Computed values

- vanadium iron phosphide (VFeP) (Pnma): r²SCAN RMS atomic displacement (P, a axis, 298 K) 0.057 Å, rms vibrational amplitude of P in the b direction at 298 K 0.055 Å, rms displacement of P along c at 298 K 0.058 Å